Calculated properties

hexagonal Ag3Zn3Al (P6_3/m) / PET-OMat-S (machine-learned potential) / mean atomic volume 16.1 Å³ per atom
Fe7Co (Fmmm) / DFT-r2SCAN (remark: doubtful: it relaxed to a cell whose proportions differ from the given one's by over 8%) / mean atomic volume 11.9 Å³ per atom
tetragonal Ti3Mo2Zn (P4/mmm) / DFT-r2SCAN / mean atomic volume 15.7 Å³ per atom
monoclinic Bi3SbSe6 (P2_1/m) / MACE-MPA-0 (machine-learned potential) / mean atomic volume 31.0 Å³ per atom
trigonal NaLiTeF6 (P312) / DFT-PBEsol (remark: doubtful) / mean atomic volume 13.5 Å³ per atom
trigonal SrMgZn2Si2 (P-3m1) / MACE-MPA-0 (machine-learned potential) / mean atomic volume 20.0 Å³ per atom
monoclinic Ca4Zn4AsP3H4 (Cm) / DFT-r2SCAN / mean atomic volume 17.0 Å³ per atom
orthorhombic Mg2In4AlZnSn4 (I222) / DFT-PBEsol / mean atomic volume 24.3 Å³ per atom
tetragonal CaLa4Au5 (P4/mmm) / DFT-PBEsol / mean atomic volume 25.2 Å³ per atom
tetragonal Zr2CoNiSb2 (I-42d) / MACE-MPA-0 (machine-learned potential) / mean atomic volume 18.8 Å³ per atom
tetragonal TaMo2MnRu2 (I4/mmm) / DFT-r2SCAN / mean atomic volume 14.6 Å³ per atom
orthorhombic Ir3Zn2Ga (Cmmm) / DFT-r2SCAN / mean atomic volume 13.7 Å³ per atom